Crystal, Symmetry, System, Functional, Result
PtTe5, P2/m, (001)-oriented surface, the study of adsorption in BEEF-vdW (on RPBE's structures), σ_BEEF-vdW(ΔE_ads(H)) 0.22 eV; BEEF-vdW ensemble standard deviation of the OOH adsorption energy 0.33 eV; Bayesian error estimate (BEEF-vdW) for the difference in hydrogen and OOH adsorption energies 0.18 eV
B2 TiRu, Pm-3m, "(110) surface, slab: large", the study of adsorption in BEEF-vdW (on RPBE's structures), σ_BEEF-vdW(ΔE_ads(H)) 0.06 eV